Simulation summary

Crystal  Space group  Theory  Computed band gap [eV]
GaIn6P2As5  R3m  hybrid DFT (HSE06)  0.5